When ullmannite-type NiSbSe is calculated with DFT (r2SCAN), the phonon free energy Fph(50 K) is 28 meV per atom, the phonon free energy Fph(100 K) is 24 meV per atom, the phonon free energy Fph(200 K) is 5 meV per atom, the phonon free energy Fph(298 K) is -26 meV per atom, the phonon free energy Fph(600 K) is -164 meV per atom and the phonon free energy Fph(1000 K) is -406 meV per atom.